{"formula": "TlLuF4", "sg": "R-3m", "xc": "GGA-PBE", "average volume per atom [Å^3/atom]": 17.3}
{"formula": "SrRuSi3", "sg": "I4mm", "xc": "GGA-PBE", "crystallographic density Dx [g/cm3]": 4.93, "E_hull (compound itself excluded from the hull) [meV/atom]": 76, "E_coh per atom [eV/atom]": 4.85, "density of states at the Fermi level [per eV per atom]": 0.44}
{"formula": "ferric fluoride", "sg": "P6_322", "xc": "r2SCAN+U", "crystallographic density Dx [g/cm3]": 3.98, "E_hull (compound itself excluded from the hull) [meV/atom]": 18, "measured": "FeF3 (D0_12, R-3c): density 3.52 g/cm³"}
{"formula": "BaPt5Pb3", "sg": "Cmcm", "xc": "r²SCAN", "total magnetic moment per atom [Bohr magnetons per atom]": 0.00}
{"formula": "Cs3Sn2Br9", "sg": "P3m1", "xc": "r2SCAN+rVV10", "total magnetic moment per atom [Bohr magnetons per atom]": 0.00}
{"formula": "K3Mg2SbO6", "sg": "C2/m", "xc": "r²SCAN", "total magnetic moment per atom [Bohr magnetons per atom]": 0.00}
{"formula": "Sn5Sb2Te6Se2", "sg": "P-3m1", "case": "gap: HSE06, wavelength: 589, thickness: 500", "xc": "r2SCAN+rVV10 with independent particles and HSE06's gap, at long wavelengths", "index of refraction n(λ → ∞) at the independent-particle level": 6.63, "zero-frequency birefringence at the independent-particle level": 0.309}
{"formula": "elemental iodine", "sg": "P3_121", "xc": "GGA-PBE", "total magnetic moment per atom [Bohr magnetons per atom]": 0.00}
{"formula": "KIBr2", "sg": "Pa-3", "xc": "r²SCAN", "average volume per atom [Å^3/atom]": 38.1}
{"formula": "NaAu2", "sg": "Fd-3m", "xc": "r²SCAN", "bulk modulus K [GPa]": 84}
{"formula": "Sc3CrO6", "sg": "R-3", "xc": "r²SCAN", "total magnetic moment per atom [Bohr magnetons per atom]": 0.00}
{"formula": "BaTa2WSe6", "sg": "P6_322", "xc": "r2SCAN+rVV10", "crystallographic density Dx [g/cm3]": 7.64, "E_hull (compound itself excluded from the hull) [meV/atom]": 9, "E_coh per atom [eV/atom]": 5.49}
{"formula": "Ba4SbSe2", "sg": "Cmmm", "xc": "r2SCAN+rVV10", "calculated min. direct gap [eV]": 0.69}
{"formula": "LiEu2N", "sg": "P-3m1", "xc": "r²SCAN", "crystallographic density Dx [g/cm3]": 5.46, "E_hull (compound itself excluded from the hull) [meV/atom]": 23, "E_coh per atom [eV/atom]": 3.34, "density of states at the Fermi level [per eV per atom]": 0.76}
{"formula": "barium metaantimonate", "sg": "P-31m", "xc": "r2SCAN+rVV10", "crystallographic density Dx [g/cm3]": 5.63, "E_hull (compound itself excluded from the hull) [meV/atom]": -132, "E_coh per atom [eV/atom]": 4.90}
{"formula": "lithium aluminum disulfide", "sg": "I-42d", "xc": "HSE", "calculated min. direct gap [eV]": 4.55}